First-principles data

| formula | case | theory | remark | carbon-aluminum distance in the transition-state geometry, for the bond that forms [angstrom] | aluminum-fluorine distance in the transition-state geometry, for the bond that forms [angstrom] | Al-C separation at the saddle point (bond broken in the reaction) [angstrom] | F-Al separation at the saddle point (bond broken in the reaction) [angstrom] | lower bound on ν‡, the imaginary frequency at the saddle point [1/cm] |
|---|---|---|---|---|---|---|---|---|
| fluorinated (0001)-oriented alpha-phase Al<sub>2</sub>O<sub>3</sub>, fluorine areal density 10.2×10¹⁴ cm⁻² | ligand transfer F* + Al(CH3)3 → CH3* + AlF(CH3)2, which hands CH3 to a top Al atom (originally bonded to 2 O and 2 F), 1.37 nm² surface cell | r2SCAN+rVV10 | the saddle may be that of another motion; the starting site has a lower form | 1.95 | 1.76 | 3.13 | 1.87 | 41 |